DFT results

## BeZnSeTe (Pmm2), uniaxial [001] strain of +0.5%
rMS-RPBEl results
strain energy per atom: 0.134 meV per atom
uniaxial normal stress (compression negative): 0.343 GPa

## LaAuGa6 (P4/mmm), -2% biaxial strain in the (100) plane
hybrid DFT (HSE06) results
remark: doubtful
strain energy per atom: 7.314 meV per atom

## Mg₂GeO₄ (Fd3̄m), uniaxial [001] strain of +3%
rigid-ion Morse (force field) results
strain energy per atom: 4.794 meV per atom
uniaxial normal stress (compression negative): 4.875 GPa

## MgZnSe2 (R3m), -1.5% biaxial strain in the (0001) plane
DFT-PBEsol results
strain energy per atom: 3.697 meV per atom
average in-plane stress (tensile positive): -1.594 GPa

## Na2TlNbO4 (I-42m), -1% biaxial strain in the (001) plane
DFT (r2SCAN) results
strain energy per atom: 0.677 meV per atom
average in-plane stress (tensile positive): -0.646 GPa

## InGaAl₂N₄ (P4̄2m), (110) biaxial strain, ε∥ = +2.4%, ε⊥ = 0
DFT-PBEsol results
strain energy per atom: 17.21 meV per atom
average in-plane stress (tensile positive): 9.441 GPa

## Mg₂BeS₃ (Cc), +3% [010]/[001] shear strain
PET-OMat-S+D3(BJ) (machine-learned potential) results
strain energy per atom: 1.894 meV per atom
shear stress τ: 1.052 GPa

## fergusonite LuTaO₄ (C2/c), (001) biaxial strain, ε∥ = -2.4%, ε⊥ = 0
DFT-PBEsol results
strain energy per atom: 17.27 meV per atom
average in-plane stress (tensile positive): -10.48 GPa

## Cd₂HgZn₃S₆ (P3m1), (101̄0) biaxial strain, ε∥ = +2%, ε⊥ = 0
Stillinger-Weber (force field) results
strain energy per atom: 9.437 meV per atom
average in-plane stress (tensile positive): 3.173 GPa

## PoO2 (Fm-3m), +3% biaxial strain in the (001) plane, other dimensions held
DFT-PBEsol results
strain energy per atom: 30.71 meV per atom
average in-plane stress (tensile positive): 11.39 GPa

## Ba₃SrO₄ (Pm3̄m), +4.5% [110]/[001] shear strain
CHGNet 0.3.0 (machine-learned potential) results
strain energy per atom: 3.539 meV per atom
shear stress τ: 1.184 GPa

## MgBi₂O₆ (P4₂/mnm), (001) biaxial strain, ε∥ = +1%, ε⊥ = 0
AM05 results
strain energy per atom: 1.780 meV per atom
average in-plane stress (tensile positive): 2.552 GPa

## AgCd₂AlTe₄ (I4̄2m), -1.5% biaxial strain parallel to (001)
DFT (r2SCAN) results
strain energy per atom: 2.037 meV per atom
average in-plane stress (tensile positive): -0.671 GPa

## La₂CrMoO₈ (C2), uniaxial [001] strain of +3%
DFT (r2SCAN) results
remark: doubtful
strain energy per atom: 2.521 meV per atom
uniaxial normal stress (compression negative): 2.110 GPa

## Ni₂Ga₂Sn (P3̄m1), -1.5% biaxial strain parallel to (0001)
r2SCAN-L results
remark: doubtful
strain energy per atom: 5.921 meV per atom

## In₃AlAs₂Sb₂ (P3m1), uniaxial [0001] strain of -2%
GAM results
strain energy per atom: 3.323 meV per atom
uniaxial normal stress (compression negative): -1.597 GPa

## BeCdSn₂SbAs₃ (Cm), -1.2% biaxial strain parallel to (001)
DFT-PBEsol results
strain energy per atom: 1.934 meV per atom
average in-plane stress (tensile positive): -1.003 GPa

## γ-Mg₂SiO₄, +2% biaxial strain parallel to (110)
r2SCAN+D4 results
strain energy per atom: 9.421 meV per atom
average in-plane stress (tensile positive): 7.901 GPa

## Ca4Si2Se7S (Pm), +0.8% biaxial strain in the (100) plane
vdW-DF results
strain energy per atom: 0.628 meV per atom
average in-plane stress (tensile positive): 0.454 GPa

## rock-salt ZnO (Fm-3m), +0.75% biaxial strain in the (110) plane
rigid-ion Morse (force field) results
strain energy per atom: 1.212 meV per atom
average in-plane stress (tensile positive): 2.827 GPa

## Pd₂In₃ (P3̄m1), uniaxial [112̄0] strain of -2%
HISS results
remark: doubtful
strain energy per atom: 2.812 meV per atom

## Na2TaBiO6 (R3), -0.8% biaxial strain in the (0001) plane
PET-OMat-S (machine-learned potential) results
strain energy per atom: 0.948 meV per atom
average in-plane stress (tensile positive): -1.500 GPa

## chalcopyrite MgGeP₂, +2.25% [100]/[001] shear strain
PBEsol+D3(BJ) results
strain energy per atom: 1.517 meV per atom
shear stress τ: 1.007 GPa

## Zr₅Co (P4/mmm), +3% [100]/[001] shear strain
EAM (force field) results
strain energy per atom: 3.318 meV per atom
shear stress τ: 1.731 GPa